Calculated properties

Crystal, Symmetry, Case, Functional, Remark, Result, experiment
Ba2FeTaO6, "Fm-3m, no. 225", -, MN15, not the ground state, computed width of the largest electronic gap close to E_F 4.446 eV; computed E_LUMO − E_HOMO 4.446 eV; largest local magnetic moment (spin contribution) 4.247 Bohr magnetons, -
Bi2Ti4O11, "C2/m, no. 12", "titanium-site indium (In_Ti) (site 2 of 2), 1 out of 8", LDA+U, -, computed width of the largest electronic gap close to E_F 2.842 eV; computed E_LUMO − E_HOMO 0.000 eV, "undoped Bi2Ti4O11 (monoclinic, C2/c): optical gap = 3.24 eV (powder, UV-Vis diffuse reflectance)"
CsKZnSn, P21/m, "neutral Sn-on-Zn antisite, 32-atom cell", PBEsol, -, computed width of the largest electronic gap close to E_F 0.208 eV; computed E_LUMO − E_HOMO 0.208 eV, -
Cs2NaFeBr6, "I4/mmm, no. 139", "cesium-site rubidium (Rb_Cs), 1 out of 6", r2SCAN50, not the ground state, computed width of the largest electronic gap close to E_F 5.316 eV; computed E_LUMO − E_HOMO 5.316 eV; total spin magnetic moment of the cell 15 Bohr magnetons; largest local magnetic moment (spin contribution) 4.270 Bohr magnetons, -